Calculated properties

single Na atom on freestanding 1H-phase WS2 monolayer with two S vacancies on opposite faces at nearest sites, adatom binding site, substrate supercell of 79 atoms
functional: r2SCAN+rVV10
highest occupied level relative to vacuum on the atom side: -4.44 eV
LUMO energy relative to the vacuum level on the atom's side: -3.97 eV

one Co atom on free-standing pristine monolayer h-BN, at 2% biaxial tension, adatom binding site, substrate supercell of 72 atoms
functional: HSE06+rVV10 on r2SCAN+rVV10 geometries
highest occupied level relative to vacuum on the atom side: -3.93 eV
LUMO energy relative to the vacuum level on the atom's side: -1.97 eV

single Li atom on freestanding pristine hexagonal bilayer SiO2, adatom binding site, substrate supercell of 84 atoms
functional: r2SCAN+rVV10
highest occupied level relative to vacuum on the atom side: -2.52 eV
LUMO energy relative to the vacuum level on the atom's side: -2.15 eV

Re single atom on pristine InSe monolayer, free-standing, adatom binding site, substrate supercell of 64 atoms
functional: r2SCAN+rVV10
remark: the spin state depends on the k-mesh
highest occupied level relative to vacuum on the atom side: -4.22 eV
LUMO energy relative to the vacuum level on the atom's side: -3.97 eV

single Li atom on freestanding 1H-phase MoTe2 monolayer with two Te vacancies on opposite faces at nearest sites, adatom binding site, substrate supercell of 61 atoms
functional: HSE06+rVV10 on r2SCAN+rVV10 geometries
highest occupied level relative to vacuum on the atom side: -4.85 eV
LUMO energy relative to the vacuum level on the atom's side: -3.75 eV

one Al atom on free-standing monolayer h-BN with a four-atom hole (one N and its three neighbours) whose 6 rim atoms are replaced by O, where it lands, in a periodic sheet of 68 atoms
functional: HSE06+rVV10 on r2SCAN+rVV10 geometries
highest occupied level relative to vacuum on the atom side: -2.68 eV
LUMO energy relative to the vacuum level on the atom's side: -1.45 eV

one Ag atom on free-standing monolayer h-BN with a single B vacancy, at 4% biaxial tension, where it lands, in a periodic sheet of 71 atoms
functional: HSE06+rVV10 on r2SCAN+rVV10 geometries
highest occupied level relative to vacuum on the atom side: -6.40 eV
LUMO energy relative to the vacuum level on the atom's side: -4.02 eV

Ga single atom + 2 V_S2 (adjacent columns) in free-standing 1H-MoS2 monolayer, adatom binding site, substrate supercell of 77 atoms
functional: r2SCAN+rVV10
highest occupied level relative to vacuum on the atom side: -5.58 eV
LUMO energy relative to the vacuum level on the atom's side: -4.97 eV